Computed values

With r2SCAN+rVV10, we obtain for the band of the bend of SiH bonded to three Si (4 modes per cell) at the reacting site before the step GeH3* → GeH* + H2(g) (at two bonded surface atoms (Si-GeH3 and Si-H)) on Si(110) slab with H atoms on the remaining surface sites (1.3 nm² surface cell) an intensity-weighted ⟨ν̃_harm⟩ of 635 cm-1 and a harmonic freq. (deuterated, H → D) of 472 cm-1.

Calculations on the complex formed by interstitial C and B incorporated on the Si sublattice in 4H-CSi (4H polytype, charge -1, Cs symmetry, local vibrational mode: the 2nd highest of 3) with r2SCAN yield a wave number within the harmonic approximation of 1042 cm-1, a mode wavenumber in the harmonic approximation (defect B as B-10 rather than B-11) of 1067 cm-1 and a wavenumber ν̃ in the harmonic approximation (C-13 rather than C-12 at a site 1.57 Å away from the defect's B) of 1029 cm-1.

With RPBE at r2SCAN's lattice, we obtain for the complex formed by N incorporated on the O sublattice and C incorporated on the O sublattice in alpha-Al2O3 (charge +3, C1 symmetry, local vibrational mode: the 2nd highest of 2, shared by the defect's C and N) (remark: its lab check passed, but had no case like this; may lie within the host's longitudinal optical band) a wave number within the harmonic approximation of 897 cm-1.

Calculations on interstitial Si in beta-N4Si3 in #176 (charge +3, Cs symmetry, local vibrational mode: the 2nd highest of 2 found about its light atoms, mostly of atoms other than the defect's Si, in a phonon gap) with r2SCAN (remark: its lab check passed, but had no case like this; further local modes may be missing; may lie within the host's longitudinal optical band) yield a wave number within the harmonic approximation of 760 cm-1.

With PBEsol, we obtain for the band of the antisymmetric C-H stretch of CH3 bonded to N (the highest in wavenumber of 3 such; one mode per cell) at the reacting site after the step O-H* + O-Hf(C5H5)(NMe2)2* → (O)2Hf(C5H5)(NMe2)* + HNMe2 (earlier: HfCp(NMe2)3 binds at O-H and loses NMe2 as HNMe2) on amorphous SiO2 surface model (OH coverage = 4.1 nm⁻²) (1.5 nm² surface cell) (remark: such values missed their lab check in r2SCAN+rVV10; one small patch, and a learned potential made the glass; the product may have lower forms) a wave number (harmonic) of 3034 cm-1.

With RPBE at r2SCAN's lattice, we obtain for the complex formed by N incorporated on the O sublattice and C incorporated on the O sublattice in baddeleyite-type HfO2 (charge +1, at a 3-fold site of O, C1 symmetry, local vibrational mode: the only one, mainly a stretch of N-C) (remark: its lab check passed, but had no case like this) a wave number within the harmonic approximation of 1442 cm-1.

Calculations on the complex formed by interstitial O and Al incorporated on the Zn sublattice in GaInO4Zn in #10 (Ga and Zn ordered in rows, charge +1, C1 symmetry, local vibrational mode: the 3rd highest of 4) with RPBE at r2SCAN's lattice (remark: its lab check passed, but had no case like this; may lie within the host's longitudinal optical band) yield a wave number within the harmonic approximation of 708 cm-1.

With RPBE at r2SCAN's lattice, we obtain for interstitial H in monoclinic ZrO2 in P21/c (charge -1, C1 symmetry, local vibrational mode: the 3rd highest of 3) a wave number within the harmonic approximation of 939 cm-1.

With PBEsol at r2SCAN's lattice, we obtain for the complex formed by interstitial H and As incorporated on the N sublattice in wurtzite GaN in #186 (charge -1, Cs symmetry, local vibrational mode: the 3rd highest of 3) a wave number within the harmonic approximation of 1152 cm-1.

With rev-vdW-DF2, we obtain for the band of the bend of PH bonded to two In and P (the higher in wavenumber of 2 such; 4 modes per cell) on InP(100)-(2×2), ending in P dimers with one H each (1.4 nm² surface cell) an intensity-weighted ⟨ν̃_harm⟩ of 717 cm-1.

With rev-vdW-DF2, we obtain for the band of the scissor of NH2 bonded to Al (6 modes per cell) at the reacting site before the step N-H* + MoO2Cl2 → N-MoO2Cl* + HCl on AlN(10-10), with one NH2 on each top Al and one H on each top N (0.9 nm² cell) an intensity-weighted ⟨ν̃_harm⟩ of 1518 cm-1.

With ωB97X-D3(BJ), we obtain for gaseous Mn(CO)⁺ (septet, cation of: carbonylmanganese) a harmonic wave number ν̃ of vibration 1 of 4 in order of increasing energy of 147 cm-1, a harmonic wave number ν̃ of vibration 2 of 4 in order of increasing energy of 152 cm-1, a harmonic wave number ν̃ of vibration 3 of 4 in order of increasing energy of 201 cm-1 and a harmonic wave number ν̃ of vibration 4 of 4 in order of increasing energy of 2341 cm-1.

With HSE06, we obtain for the complex formed by interstitial F and a substitutional P atom in Ge-I (at the measured lattice, charge 0, C3v symmetry, local vibrational mode: the highest of 2, 2-fold degenerate) (remark: the cell may be too small) a harmonic vibrational frequency (64-site supercell, single k-point) of 349 cm-1.